Calculated properties

1. AgCdHgBSe4 (I-4): DFT-PBEsol formation enthalpy -0.2 eV/atom